Compound; Space group; Case; Functional; Remark; Result
ordered In₀.₈Al₀.₂As; No. 160; +1.5% shear, axes [0001] and [11̄00]; GGA-PBEsol; -; "strain energy E_s 0.467 meV per atom; τ_shear 0.366 GPa"
CaZnO2; P3m1; -1% biaxial strain in the (0001) plane; PET-OMat-S (machine-learned potential); -; "strain energy E_s 1.922 meV per atom; mean in-plane normal stress in the tension-positive convention -2.633 GPa"
Cd₆Se₅Te; No. 8; (010) plane strained biaxially by +0.75%; GGA-PBEsol; -; "strain energy E_s 0.556 meV per atom; mean in-plane normal stress in the tension-positive convention 0.519 GPa"
Nb₅Al₂C₃; No. 166; +2.25% biaxial (0001) strain at constant perpendicular cell length; PET-OMAD-S (machine-learned potential); -; "strain energy E_s 15.68 meV per atom; mean in-plane normal stress in the tension-positive convention 7.792 GPa"
Ba3ZrTi2O9; P4mm; +0.75% biaxial strain in the (001) plane; PET-OMAD-S (machine-learned potential); -; "strain energy E_s 1.257 meV per atom; mean in-plane normal stress in the tension-positive convention 2.020 GPa"
PbSiGe₂; No. 156; -3% biaxial (112̄0) strain at constant perpendicular cell length; MACE-MPA-0 (machine-learned potential); -; "strain energy E_s 21.99 meV per atom; mean in-plane normal stress in the tension-positive convention -4.822 GPa"
Ba2FeNbO6; P4/mmm; -1% biaxial strain in the (001) plane; PET-OMat-S (machine-learned potential); -; "strain energy E_s 2.537 meV per atom; mean in-plane normal stress in the tension-positive convention -2.973 GPa"
α-lithium aluminate; No. 166; (112̄0) plane strained biaxially by +1%; rigid-ion Morse (force field); -; "strain energy E_s 1.786 meV per atom; mean in-plane normal stress in the tension-positive convention 3.538 GPa"
ordered ZnTe₀.₅Se₀.₅; No. 115; (100) plane strained biaxially by -1%; Stillinger-Weber (force field); -; "strain energy E_s 2.111 meV per atom; mean in-plane normal stress in the tension-positive convention -1.321 GPa"
K₂Sb₂Al₂O₇; No. 164; +2.4% shear, axes [11̄00] and [0001]; GGA-PBEsol; -; "strain energy E_s 0.269 meV per atom; τ_shear 0.212 GPa"
HgZn₃S₂Se₂; No. 38; (010) plane strained biaxially by +2%; Stillinger-Weber (force field); -; "strain energy E_s 6.849 meV per atom; mean in-plane normal stress in the tension-positive convention 2.361 GPa"
MnFeNi₂; No. 123; -3% biaxial (001) strain at constant perpendicular cell length; MACE-MPA-0 (machine-learned potential); -; "strain energy E_s 22.67 meV per atom; mean in-plane normal stress in the tension-positive convention -11.22 GPa"
ordered CsCl₀.₅Br₀.₅; No. 123; +3.6% biaxial (001) strain at constant perpendicular cell length; LDA; -; "strain energy E_s 14.38 meV per atom; mean in-plane normal stress in the tension-positive convention 1.738 GPa"
ordered Sn₀.₅Ge₀.₂₅Si₀.₂₅; No. 25; (100) plane strained biaxially by +1.5%; GFN1-xTB (tight binding); -; "strain energy E_s 3.791 meV per atom; mean in-plane normal stress in the tension-positive convention 1.340 GPa"
pre-perovskite lead titanate; -; (001) plane strained biaxially by +2.25%; PBE+U; -; "strain energy E_s 3.231 meV per atom; mean in-plane normal stress in the tension-positive convention 1.636 GPa"
Ti₂NbVN₄; No. 47; (001) plane strained biaxially by -3%; PET-OMAD-S (machine-learned potential); -; "strain energy E_s 27.48 meV per atom; mean in-plane normal stress in the tension-positive convention -16.00 GPa"
cubic barium zirconate; No. 221; (110) plane strained biaxially by -1%; rigid-ion Morse (force field); -; "strain energy E_s 3.251 meV per atom; mean in-plane normal stress in the tension-positive convention -3.586 GPa"
Al₆P₅As; No. 156; (0001) plane strained biaxially by +1%; GFN1-xTB (tight binding); -; "strain energy E_s 1.870 meV per atom; mean in-plane normal stress in the tension-positive convention 1.347 GPa"
TiSTe; -; isolated sheet, biaxial in-plane strain ε = -2%; SevenNet-l3i5 (machine-learned potential); -; "strain energy E_s 4.802 meV per atom; average in-plane stress σ_2D (+ tensile, − compressive) -1.050 N/m"
NbRh; No. 51; +3% shear, axes [010] and [100]; PET-MAD-S 1.6 (machine-learned potential); -; "strain energy E_s 2.010 meV per atom; τ_shear 1.331 GPa"
NiO (nickel oxide); No. 166; (0001) plane strained biaxially by +3%; PET-OMat-S (machine-learned potential); -; "strain energy E_s 16.32 meV per atom; mean in-plane normal stress in the tension-positive convention 9.456 GPa"
Ti2SiGe; Pmmm; +2% biaxial strain in the (001) plane; LDA; doubtful; strain energy E_s 7.739 meV per atom
Na₃BrI₂; No. 164; +3% biaxial (0001) strain at constant perpendicular cell length; PET-OMAD-S (machine-learned potential); -; "strain energy E_s 6.168 meV per atom; mean in-plane normal stress in the tension-positive convention 1.016 GPa"
Bi2Te3; -; sheet, +2.25% biaxial strain in its plane; r²SCAN; -; "strain energy E_s 7.613 meV per atom; average in-plane stress σ_2D (+ tensile, − compressive) 1.543 N/m"
BaYCuCoO₅; No. 99; uniaxial [100] strain of +3%; CHGNet 0.3.0 (machine-learned potential); -; "strain energy E_s 3.105 meV per atom; uniaxial normal stress (compression negative) 2.223 GPa"
ScCu₂InO₄; No. 12; (010) plane strained biaxially by -4.5%; SevenNet-l3i5 (machine-learned potential); -; "strain energy E_s 48.49 meV per atom; mean in-plane normal stress in the tension-positive convention -12.98 GPa"
SnSi6C7; R3m; +3% uniaxial strain along [1-100], other dimensions held; PET-OMat-S (machine-learned potential); -; "strain energy E_s 12.45 meV per atom; uniaxial normal stress (compression negative) 11.51 GPa"
BaSrP₄O₁₂; No. 10; +0.75% shear, axes [100] and [010]; GGA-PBEsol; -; "strain energy E_s 0.142 meV per atom; τ_shear 0.915 GPa"
NaLaTi₂O₆ (sodium lanthanum titanate); No. 123; uniaxial [110] strain of +1.6%; GGA-PBEsol; -; "strain energy E_s 2.199 meV per atom; uniaxial normal stress (compression negative) 4.029 GPa"
Si₂GeO₆; No. 21; (001) plane strained biaxially by +1.5%; GGA-PBEsol; -; "strain energy E_s 2.155 meV per atom; mean in-plane normal stress in the tension-positive convention 1.729 GPa"
zinc-blende InP; F-43m; -1.2% biaxial strain in the (110) plane; vdW-DF-cx; -; "strain energy E_s 2.893 meV per atom; mean in-plane normal stress in the tension-positive convention -1.497 GPa"
ordered Ge₀.₂Si₀.₈; No. 160; uniaxial [112̄0] strain of +1.5%; GFN1-xTB (tight binding); -; "strain energy E_s 1.785 meV per atom; uniaxial normal stress (compression negative) 1.692 GPa"